Ge1 Pb2 Si7 (space group R3m) by SevenNet-0 (machine-learned potential) (remark: doubtful: it relaxed to a cell whose proportions differ from the given one's by over 8%; without LO-TO splitting) => maximum zone-center phonon frequency (no LO-TO splitting) 423 1/cm